DFT results

| formula | system | theory | remark | result |
|---|---|---|---|---|
| rock-salt magnesium oxide | B replacing Mg, charge 0, spin 1/2, about C3v symmetry, nucleus: Mg with 6 O at 2.03 to 2.12 Å and 1 B at 2.53 Å, 2.53 Å from the atom with the most spin, mean of 3 alike | DFT-HSE06 | the isotropic part lacks core polarization | ²⁵Mg principal hyperfine coupling constant of smallest magnitude -3.46 MHz; ²⁵Mg HFC principal component Aii (middle in magnitude) -3.51 MHz; magnesium-25 hyperfine interaction along the principal axis of strongest coupling -3.93 MHz |
| c-indium oxide | F interstitial, in the growth that favours it most, with chemical potentials relative to the elements of -2.84 eV for F | r2SCAN with HSE06 band edges + a polaron self-interaction correction | a lower state may be missing; not checked against measurements | defect formation energy ΔHD,q (q = 0, EF = EV) 2.38 eV |
| Si-covered Ir(211) surface (atomic Si adlayer) | 1.09 nm² cell | rev-vdW-DF2 | at best metastable in rev-vdW-DF2 | WF at 16.4 per nm² 4.72 eV; Bader net charge per adsorbed species (mean) at 16.4/nm² 0.54 e |
| initially clean Cu(110) after adsorption of 22.3 F atoms per nm² | removal of one surface atom as Cu(g), 0.72 nm² cell | RPBE//r2SCAN+rVV10 | not checked against measurements; a rebuilt layer, which a real surface needn't reach; an upper bound | energy cost of removal at the easiest site found, with any ligands abstracted from the surface 3.01 eV |
| polar orthorhombic (Pca21) HfO2 with Be on 3.12% of the cation sites and compensating vacancies on 1.56% of the O sites | stress-free, one quasi-random Hf31BeO63 cell, uniform polarization reversal with the polar and spacer layers swapping roles | r2SCAN+rVV10 | not checked against measurements; another path to the same state is lower | ferroelectric switching barrier 87.2 meV per formula unit |
| monoclinic HfO2(-111) hydroxylated to 2.3 bridged and 2.3 terminal OH groups/nm² | N atom (in C8H21HfN2O; bonded to 2 C and Hf, and to Hf of the surface) of the adsorbed product of the step O-Hf(NEt2)3* + H2O → O-Hf(NEt2)2(OH)* + HNEt2 (earlier: Hf(NEt2)4 binds at O-H and loses NEt2 as HNEt2), coverage 0.76 per nm² | r2SCAN ΔSCF on r2SCAN+rVV10 geometries | not checked against measurements; the product may have lower forms | core-level N 1s binding-energy shift (relative to N bonded to 2 C and Hf in gaseous Hf(NEt2)4) 0.55 eV; initial-state part of the N 1s shift (relative to N bonded to 2 C and Hf in gaseous Hf(NEt2)4) 1.48 eV; final-state (screening) part of the N 1s shift (relative to N bonded to 2 C and Hf in gaseous Hf(NEt2)4) -0.93 eV |
| the reaction C6H6* → cyclo[CCHCHCHCHCH]* + H* on Si-terminated C49-TiSi2(021) (axes a < c < b) | - | harmonic transition-state theory on rev-vdW-DF2 | this method missed its lab check on barriers | log10 of the forward rate constant in s⁻¹ at 200 °C 1.9; log10 of the forward rate constant in s⁻¹ at 300 °C 3.7; log10 of the forward rate constant in s⁻¹ at 400 °C 5.0; log10 of the backward rate constant in site⁻¹ s⁻¹ at 300 °C and unit coverages 0.4; log10 of the reaction probability per incident gas molecule at 300 °C -7.6 |
| wurtzite ZnO with Mg on 16.7% of the cation sites | (0001) film at -2% biaxial strain, one quasi-random Zn40Mg8O48 cell, single domain | r2SCAN+rVV10 | this method missed its lab check | out-of-plane d33,f of a substrate-clamped film 4.37 pm/V |